AgZrHf (#107) by PBEsol => bulk modulus B 119 GPa
cubic Mg2Ge, [001] axis strained uniaxially by +2% by PBEsol => median energy of optical excitations 2.677 eV, strain energy 2.701 meV atom⁻¹, uniaxial normal stress (compression negative) 2.054 GPa